Calculations on the initial uptake of bis(ethylbenzene)molybdenum after the inhibitor 3-hexyne (100 Pa; a layer with a one-molecule gap in each cell wherever it stays) on bare Mo(110) versus amorphous Si3N4 with 4.3 NH2 and 4.3 NH per nm² (precursor at 10 Pa) with transition-state theory on r2SCAN+rVV10 (no better than guessing on published processes) (remark: this method missed its lab check on sticking probabilities; first steps on ideal surfaces, not a film's selectivity; one patch of a glass that a learned potential made; the slab has a lower form; this approach missed its lab check on selectivity; uptake on Mo(110) is rough; uptake on Si3N4 is rough) yield a log10[uptake rate on Mo(110) / uptake rate on Si₃N₄] at 150 °C of 15.6, a log10[uptake rate on Mo(110) / uptake rate on Si₃N₄] at 250 °C of 12.8 and a log10[uptake rate on Mo(110) / uptake rate on Si₃N₄] at 350 °C of 10.9.
With rev-vdW-DF2, we obtain for the reaction HCl* → Cl* + H* on Al-terminated θ-CuAl2(001) precovered with 9.6 Cl per nm² (1.46 nm² cell) (remark: this method missed its lab check on clean surfaces' barriers; the surface itself rearranges; an adsorbed state may be short-lived; the layer has a lower arrangement that the search missed; may include a further rebuilding of the surface) a reverse Ea relative to isolated adsorbed products of 1.61 eV.
Calculations on the coherent twin boundary with (10-11) as the twin plane in yttrium (P6₃/mmc) with RPBE on r2SCAN geometries (remark: not checked against measurements) yield a planar fault energy of 67.9 mJ/m².
With DFT (LDA), we obtain for Gd–Ge co-doped polar o-phase Hf₀.₅Zr₀.₅O₂ (Pca2_1) with Gd on 12.5% and Ge on 6.25% of cation sites, compensated by vacancies on 3.12% of O sites (fully relaxed, one Hf₁₃Zr₁₃Gd₄Ge₂O₆₂ special quasirandom structure (SQS), single-domain, x_1 along the long axis and x_3 along P, with P referenced to fluorite) (remark: not checked against measurements) a second-order elastic constant C44 of 63 GPa, a second-order elastic constant C55 of 46 GPa and a second-order elastic constant C66 of 93 GPa.
Calculations on the reaction Hf(NMe2)4 → HfC8H24N4(H)* (in which the surface's O-H bond parts, with what it took from the surface in brackets; Hf(NMe2)4 = tetrakis(dimethylamido)hafnium) at a full inhibitor layer of ethanol (bound by EtOH + OH* → C2H5O* + H2O; 5.9 per nm²) on amorphous HfO₂ surface bearing 6.7 OH groups per nm² (cell footprint 1.19 nm², gas pressure set to 10 Pa) with transition-state theory on HSE06-D3(BJ)//r2SCAN+rVV10 (remark: not checked against measurements; a product has no bond to the surface, and might desorb; one patch of a glass that a learned potential made; the product can fall back, so it assumes a further step that takes 1 s; with estimated vibrations) yield a log10(net TOF / s⁻¹) at 150 °C, without competing reactions of -34.7, a log10(net TOF / s⁻¹) at 250 °C, without competing reactions of -32.0 and a log10(net TOF / s⁻¹) at 350 °C, without competing reactions of -30.2.
Calculations on a nitrogen substitutional on oxygen in monoclinic zirconia (charge 0, spin 1/2, on the O site with 3 Zr at a mean 2.09 Å, about C1 symmetry, nucleus: Zr with 6 O at 2.07 to 2.28 Å and 1 N at 2.12 Å, 2.12 Å from the atom with the most spin) with DD-PBE0 on HSE06 geometries (remark: this charge is never the stable one; the isotropic part is numerically unsure by about 3 MHz; the isotropic part lacks core polarization) yield an isotropic hyperfine parameter a for zirconium-91 of 13.1 MHz.
With LAK on r2SCAN geometries, we obtain for an In atom (bonded to 4 O and 1 H; to 6 O without the defect; 2.00 Å from the defect) at an O vacancy holding two H (charge 0; as two H on metals; the missing O was bonded to 1 In and 2 Ga; nearest metals Ga at 1.9 Å, In at 2.4 Å, In at 3.1 Å, Ga at 3.3 Å and Ga at 3.4 Å) in a-InGaO (In:Ga = 1:2) (remark: such values missed their lab check, which had only other elements; a learned potential made the glass; includes a lasting rearrangement of the glass) a ¹¹⁵In NQCC (C_Q) of -313 MHz.
With r2SCAN+rVV10, we obtain for an F atom (bonded to Ti of the surface) of reacted octafluorocyclobutane (split into F (on Ti), C4F5 (on Ti) and 2 × F (on Si and Ti)) on bare C54-TiSi2(001) (coverage 0.64 per nm²) (remark: the thin slab distorts; the surface is metastable, as it has a lower form; other products may be lower) a F(adsorbate)-Ti(surface) bond distance of 1.79 angstrom and a height above the topmost non-hydrogen atom of the adsorbate-free surface of 1.9 angstrom.
Calculations on a surface Rh atom (bonded to 9 Rh, and to 2 C of the adsorbate; 0.2 Å above the adsorbate-free surface's top heavy atom; one of 2 alike) beside the adsorbed product of the step RuCp2 → Ru(C5H5)* + C5H5* on bare Rh(111) (coverage 1.01 per nm²) with r2SCAN ΔSCF on r2SCAN+rVV10 geometries (remark: its lab check passed, but had no case like this; the product may have lower forms) yield a Rh 3d5/2 BE (vs. EF, one-point calibration to experiment) of 307.21 eV, a Rh 3d5/2 binding energy shift relative to the substrate peak of -0.01 eV, an initial-state contribution to the Rh 3d5/2 core-level shift relative to the substrate peak of -0.25 eV and a final-state (screening) contribution to the Rh 3d5/2 binding energy shift from the substrate line of 0.24 eV.
Calculations on CoO(EtCp) adsorbed on Co(0001) with RPBE//rev-vdW-DF2 (remark: the same calculation in rev-vdW-DF2 missed its lab check) yield an E_f (vs. Co(s), CH₄(g), H₂O(g), H₂(g)) of 8.14 eV.
With PBEsol + Boltzmann transport, we obtain for NbAu2 (P6/mmm) (remark: the same calculation in r2SCAN missed its lab check; the phonons aren't converged; the lattice has imaginary phonons at 295 K in one or more functionals) a ρph along the a axis at 373 K of 31.3 micro-ohm cm, a phonon-limited electrical resistivity along c at 373 K of 11.9 micro-ohm cm and an average electrical resistivity over crystal directions at 373 K, phonon scattering only of 20.3 micro-ohm cm.
Calculations on gas-phase dissociative attachment (e + SO₂H₂ → O + S(O)H₂⁻, anion made up of weakly associated fragments) with PBE0-D3(BJ)//ωB97X-D3(BJ) (remark: not checked against measurements) yield an Eth (thermochemical, 0 K) of 3.53 eV.
Calculations on a 4-layer stack of MoSi2N4 in AbBcBbA BcCaCcB CaAbAaC AbBcBbA stacking (stacking order: bottom → top, anions: uppercase) with HSE06 on r2SCAN+rVV10 geometries (remark: not checked against measurements) yield a valence-band maximum (VBM) at Γ vs. vacuum above the slab of -5.480 eV, a wavefunction weight on layer 1 from the bottom at the valence band edge Ev of 89 %, a wavefunction weight on layer 2 from the bottom at the valence band edge Ev of 10 %, a wavefunction weight on layer 3 from the bottom at the valence band edge Ev of 0.00 %, a wavefunction weight on layer 4 from the bottom at the valence band edge Ev of 0.00 % and a conduction band minimum at K relative to the top vacuum level of -3.492 eV.
Calculations on the aqueous cleavage of the Si-O bond of Si(OH)2F-OSi(OH)3 (a cluster model of SiO2) by water (helped by HF) (3 further explicit waters, etchant at 1 mol/L, associative path) with r2SCAN-D4/SMD//B3LYP-D4 (remark: this method missed its lab check) yield a free energy of the pre-reaction complex with respect to the isolated reactants at 25 °C of 1.1 kJ/mol, a G(adduct intermediate) − G(separated reactants) at 25 °C of 36.2 kJ/mol, a Gibbs free energy ΔG at 25 °C of the second transition state, involving cleavage of the Si–O bond and 3 hydrogen transfers, referenced to infinitely separated reactants of 65.9 kJ/mol and a Gibbs free energy of the product complex relative to the separated reactants at 25 °C of 14.5 kJ/mol.
Calculations on w-AlN:Sc with Sc at 25% of cation sites ((0001) film, εxx = εyy = +1%, single SQS cell (Al₃₆Sc₁₂N₄₈), single ferroelectric domain) with DFT-PBEsol (remark: not checked against measurements) yield a piezoelectric tensor element e33 of 2.72 C/m², a piezoelectric tensor element e31 of -0.73 C/m², a piezoelectric tensor element e15 of -0.21 C/m² and a thin-film piezoelectric stress constant e31,f (clamped) of -2.46 C/m².
With rev-vdW-DF2, we obtain for Mo(CH₃)F₅ on Mo(111) a total net Bader charge summed over the adsorbate atoms of -2.05 e, a work function change upon adsorption at one adsorbate per 1.2 nm² of 0.44 eV and a highest unscaled harmonic adsorbate frequency ω_max of 3052 cm^-1.
Calculations on Al(CH₃CH(CH₂)CH₃)Cl₂/RhAl(110) (Al/Rh-terminated) with rev-vdW-DF2 yield a ΔZPE of adsorption of -0.02 eV, a total net Bader charge summed over the adsorbate atoms of -0.09 e, a work function change upon adsorption at one adsorbate per 1.01 nm² of -0.06 eV and a highest unscaled harmonic adsorbate frequency ω_max of 2991 cm^-1.
Calculations on a single Mo adatom on W(110) under 1.5% of biaxial tension with DFT-PBEsol (remark: not checked against measurements) yield a ΔE_hop, easy direction of 0.833 eV.
With DFT-r2SCAN, we obtain for an O atom (bonded to 1 In, 1 Ga and 2 Zn at 1.93 to 2.29 Å) in amorphous phase of In-Ga-Zn-O with 1:2:1 cation stoichiometry (quenched, defect-free, sample ID 2) (remark: such values missed their lab check; a learned potential made the glass; the sign means little, as η is near 1) a C_Q (e²qQ/h) of ¹⁷O of 2.21 MHz and an asymmetry parameter η of the electric field gradient tensor of 0.91.
With DFT-r2SCAN, we obtain for a defect pair of an oxygen interstitial and an arsenic substitutional on silicon in 4H-silicon carbide (4H polytype, charge -1, Cs symmetry, atom: the defect's O, with 3 Si as neighbours) an on-site force constant along the stiffest axis (all other atoms fixed) of 31.7 eV/Å², an on-site force constant along the intermediate principal axis (all other atoms fixed) of 31.0 eV/Å² and a smallest eigenvalue of the on-site force-constant matrix with all other atoms held fixed of 15.6 eV/Å².
Calculations on an In atom (bonded to 5 O at 2.09 to 2.19 Å) in amorphous phase of In-Ga-Zn-O with 4:2:3 cation stoichiometry (quenched, defect-free, sample ID 3) with r2SCAN with semicore states (remark: such values missed their lab check, which had only other elements; a learned potential made the glass) yield a ¹¹⁵In NQCC (C_Q) of 143 MHz.
With transition-state theory on ωB97M-V//PBE0-D3(BJ), we obtain for the gas-phase reaction CrCp2 + H2O → CrCp(OH) + CpH (remark: not checked against measurements; unsure, as CCSD(T) disagrees; a ground state's spin is unsure; the products need a change of spin; the barrier from the reactants' complex may be much higher) a log10 of the pseudo-first-order rate coefficient (s⁻¹) at 200 °C under 100 Pa of the co-reactant of -13.3, a log10 of the pseudo-first-order rate coefficient (s⁻¹) at 300 °C under 100 Pa of the co-reactant of -10.6 and a log10 of the pseudo-first-order rate coefficient (s⁻¹) at 400 °C under 100 Pa of the co-reactant of -8.6.
With harmonic transition-state theory on optB88-vdW//rev-vdW-DF2, we obtain for the CH₂CN + O → CHCN + OH reaction with all species adsorbed on Ni(111) (remark: the same calculation in rev-vdW-DF2 missed its lab check on barriers) a log10 of the forward rate coefficient in s⁻¹ per surface site at 200 °C, for unit coverages of the reactants of -0.7, a log10 of the forward rate coefficient in s⁻¹ per surface site at 300 °C, for unit coverages of the reactants of 1.7, a log10 of the forward rate coefficient in s⁻¹ per surface site at 400 °C, for unit coverages of the reactants of 3.3 and a log10 of the reverse rate coefficient in s⁻¹ per surface site at 300 °C, for unit coverages of the reacting species of 4.7.
Calculations on the reaction O-H* + Hf(NMe2)4 → O-Hf(NMe2)3* + HNMe2 (first ligand exchange) on amorphous InGaZnO₄ with 6.9 OH groups per square nanometer (1.16 nm² supercell) with r2SCAN+rVV10 (remark: one patch of a glass that a learned potential made) yield a bond distance of the new Hf-O bond in the product state of 1.91 angstrom.